Computed values

With rev-vdW-DF2, we obtain for the reaction Ti(CH3CH(CH3)O)3* → Ti(CH3CH(CH3)O)2* + CH3CH(CH3)O* on Si-terminated C49-TiSi2(021) (axes a < c < b) (remark: this method missed its lab check) an activation barrier from the adsorbed reactant of 0.46 eV.
Calculations on the reaction AlFI* → AlI* + F* on Al/Ni-terminated NiAl(110) with RPBE//rev-vdW-DF2 yield an activation barrier from the adsorbed reactant of 0.68 eV.